Calculated properties

| compound | symmetry | case | method | remark | volume per atom [Å3/atom] |
|---|---|---|---|---|---|
| Te$_8$W$_5$ | No. 12 | -0.75% strain applied along the [001] axis | DFT (PBEsol) | - | 23.1 |
| TaIrCu4 | F-43m | - | HSE06 hybrid DFT | - | 12.7 |
| CdMg$_2$Te$_4$Zn | No. 121 | (001) in-plane biaxial strain of -2% | r2SCAN meta-GGA | - | 32.2 |
| LuN$_2$Y | No. 164 | - | r2SCAN meta-GGA | - | 14.0 |
| Cd$_4$O$_8$SiSn | No. 10 | pressurized to 6 GPa | r2SCAN meta-GGA | - | 11.5 |
| Ca$_2$S$_2$Se$_2$Zr | No. 139 | pressurized to 1 GPa | r2SCAN meta-GGA | - | 25.6 |
| Ge$_4$La$_3$Pd$_2$ | No. 12 | -0.5% strain applied along the [010] axis | r2SCAN meta-GGA | - | 23.3 |
| MgHgGe2P4 | I-4 | -2.4% uniaxial strain along [001] | PBEsol+D3 | - | 21.5 |
| V2WO8 | Cmm2 | -0.5% biaxial strain in the (001) plane | MACE-MPA-0 (machine-learned potential) | - | 13.3 |
| HfSe$_6$TaTi | No. 156 | - | rVV10 | - | 23.7 |
| CrMn$_2$Pt | No. 225 | - | r2SCAN meta-GGA | doubtful | 15.3 |
| O$_3$SbSc | No. 160 | - | OFR2 | - | 14.6 |